Simulation summary

| Formula | Symmetry | System | Theory | Remark | Highest-frequency Γ mode without LO–TO splitting [1/cm] |
|---|---|---|---|---|---|
| YPd | Cmcm | +2.4% uniaxial strain along [010] | DFT (PBEsol) | without LO-TO splitting | 162 |
| trigonal V2Mo2SSe7 | P3m1, no. 156 | - | rVV10 | without LO-TO splitting | 399 |
| VS | Pnma | +1.5% shear strain between [001] and [100] | DFT (r2SCAN) | without LO-TO splitting | 412 |
| trigonal Si3C | P-3m1, no. 164 | ε_[11-20] = +1%, uniaxial | HSE12s | without LO-TO splitting | 791 |
| trigonal CaMg2P2 | P-3m1, no. 164 | ε_[0001] = -1.2%, uniaxial | DFT (r2SCAN) | without LO-TO splitting | 329 |
| orthorhombic Zr5Ir | Cmmm, no. 65 | - | PET-OMat-S (machine-learned potential) | without LO-TO splitting | 188 |
| Ba3AsCl3 | Pm-3m | - | N12 | without LO-TO splitting | 148 |
| tetragonal KTaAs2 | I-42d, no. 122 | under biaxial strain of -0.8% in the (001) plane | PET-OMat-S (machine-learned potential) | without LO-TO splitting | 287 |
| SnGeSiO6 | P312 | -4.5% biaxial strain in the (0001) plane, other dimensions held | hybrid DFT (HSE06) | without LO-TO splitting | 905 |
| SrSc2O4 | Fd-3m | - | DFT (PBEsol) | without LO-TO splitting | 627 |
| orthorhombic CoB (cobalt monoboride) | Pnma, no. 62 | - | DFT (r2SCAN) | without LO-TO splitting | 736 |
| SnBr2I2 | C2/c | at 4.5 GPa | HSE06+D3(BJ) | without LO-TO splitting | 280 |